YAP (yttrium orthoaluminate), -2.4% biaxial strain parallel to (001), zero out-of-plane strain by PBEsol (remark: without LO-TO splitting) → top zone-centre optical mode 777 1/cm